| compound | space group | system | theory | remark | result |
|---|---|---|---|---|---|
| β-Ga₂O₃ | C2/m | complex of a vacant O site and a Zr-on-Ga substitution (Va_O–Zr_Ga), on an Ga site with 6 O neighbours (mean 2.00 Å) and an O site with 4 Ga neighbours (mean 2.01 Å), total moment 1 μB at q = +2 and 0 μB at q = +1, metastable geometry at q = +2 and +1 | DD-r²SCAN + one-dimensional multiphonon theory with HSE06 coupling | one charge is never the lowest (negative U); the pair isn't bound at some charges; from an extrapolated curve; such values missed their lab check badly, and real capture can be far faster | electron capture cross section by direct multiphonon emission at 300 K for the defect in charge state +2 1.5e-15 cm² |
| monoclinic HfO₂ | P2₁/c | complex of a Ta-on-Hf substitution and a Sn-on-Hf substitution (Ta_Hf–Sn_Hf), μ_tot(q = -2) = 1 μB, μ_tot(q = -3) = 2 μB | DD-r²SCAN + one-dimensional multiphonon theory with HSE06 coupling | the pair isn't bound at some charges; depends on where the coupling is taken; such values missed their lab check badly, and real capture can be far faster | electron capture cross section by direct multiphonon emission at 300 K for the defect in charge state -2 8.9e-20 cm² |
| diamond-cubic Ge | Fd-3m | P on Ge's site next to a vacancy of Ge, net spin 0 μB at charge -1 and 1 μB at charge -2 | HSE06 + one-dimensional multiphonon theory | the spin is unsure; depends on the cell's size; other routes probably dominate; such values missed their lab check badly, and real capture can be far faster | electron capture cross section by direct multiphonon emission at 300 K for the defect in charge state -1 2.8e-18 cm²; electron capture cross section by direct multiphonon emission at 150 K for the defect in charge state -1 1.9e-20 cm²; electron capture cross section by direct multiphonon emission at 450 K for the defect in charge state -1 2e-17 cm²; direct multiphonon electron capture coefficient at 300 K for the defect in charge state -1 7e-11 cm³/s; thermal activation energy of σn near 300 K, electron capture at q = -1 0.15 eV |
| 4H-SiC | - | complex of a C self-interstitial and a Sc-on-Si substitution (Cᵢ–Sc_Si), at the k site of Si, total magnetic moment 0 μ_B for q = +1 and 1 μ_B for q = 0 | r²SCAN + one-dimensional multiphonon theory with HSE06 coupling | such values missed their lab check badly, and real capture can be far faster | direct MPE hole capture cross section at 300 K (initial charge 0) 9.4e-17 cm² |
| alpha-Al₂O₃ | - | interstitial N atom (Nᵢ), μ_tot(q = +3) = 0 μB, μ_tot(q = +2) = 1 μB | DD-r²SCAN + one-dimensional multiphonon theory with HSE06 coupling | the same atoms are lower as another defect; the carrier changes its orbital on the way; the repulsion is overstated; depends on where the coupling is taken; such values missed their lab check badly, and real capture can be far faster | direct MPE hole capture cross section at 300 K (initial charge +2) 1.1e-21 cm² |
| HfZrO₄ | Pc | interstitial N atom (Nᵢ), μ_tot(q = +1) = 0 μB, μ_tot(q = 0) = 1 μB | HSE06 + one-dimensional multiphonon theory | one vibration describes it poorly; the host also self-traps holes; such values missed their lab check badly, and real capture can be far faster | direct MPE hole capture cross section at 300 K (initial charge 0) 3.3e-17 cm²; direct MPE hole capture cross section at 150 K (initial charge 0) 2.5e-17 cm²; direct MPE hole capture cross section at 450 K (initial charge 0) 5.1e-17 cm²; direct multiphonon hole capture coefficient at 300 K for the defect in charge state 0 2.5e-10 cm³/s; local Arrhenius activation energy of the cross-section for capturing a hole at charge 0, near 300 K 0.02 eV |
| Si | - | complex of substitutional Sn and substitutional Au (Sn_Si–Au_Si), μ_tot(q = +1) = 2 μB, μ_tot(q = 0) = 1 μB | HSE06 + one-dimensional multiphonon theory | the spin is unsure; from an extrapolated curve; such values missed their lab check badly, and real capture can be far faster | direct MPE hole capture cross section at 300 K (initial charge 0) 6.9e-15 cm²; direct MPE hole capture cross section at 150 K (initial charge 0) 2.8e-15 cm²; direct MPE hole capture cross section at 450 K (initial charge 0) 9.1e-15 cm²; direct multiphonon hole capture coefficient at 300 K for the defect in charge state 0 1.1e-07 cm³/s; local Arrhenius activation energy of the cross-section for capturing a hole at charge 0, near 300 K 0.02 eV |
| GaN | - | complex of a vacant Ga site and a Mg-on-Ga substitution (Va_Ga–Mg_Ga), μ_tot(q = -2) = 2 μB, μ_tot(q = -3) = 1 μB | HSE06 + one-dimensional multiphonon theory | the pair isn't bound at some charges; from an extrapolated curve; such values missed their lab check badly, and real capture can be far faster | electron capture cross section by direct multiphonon emission at 300 K for the defect in charge state -2 1e-20 cm²; electron capture cross section by direct multiphonon emission at 150 K for the defect in charge state -2 1e-21 cm²; electron capture cross section by direct multiphonon emission at 450 K for the defect in charge state -2 3e-20 cm²; direct multiphonon electron capture coefficient at 300 K for the defect in charge state -2 2.6e-13 cm³/s; thermal activation energy of σn near 300 K, electron capture at q = -2 0.08 eV |
| rutile TiO₂ | P4₂/mnm | Ni-on-Ti substitution (Ni_Ti), μ_tot(q = +2) = 2 μB, μ_tot(q = +1) = 1 μB | DD-r²SCAN + one-dimensional multiphonon theory with HSE06 coupling | the same atoms are lower as another defect; the spin is unsure; one charge is never the lowest (negative U); depends on the cell's size; the host also self-traps holes; from an extrapolated curve; such values missed their lab check badly, and real capture can be far faster | direct MPE hole capture cross section at 300 K (initial charge +1) 1.1e-15 cm² |
| α-quartz SiO₂ | - | complex of an interstitial Cu atom and a C-on-O substitution (Cuᵢ–C_O), net magnetization 1 μB (q = 0), 0 μB (q = -1), metastable geometry for q = 0 | r²SCAN + one-dimensional multiphonon theory with HSE06 coupling | one vibration describes it poorly; other routes probably dominate; such values missed their lab check badly, and real capture can be far faster | electron capture cross section by direct multiphonon emission at 300 K for the defect in charge state 0 3.9e-24 cm² |